Task: estimate the DFT-HSE06 result for tetragonal MnFe$_{2}$Al$_{3}$ intermetallic (space group P4/mmm).
Answer: net moment 0.5 μB/atom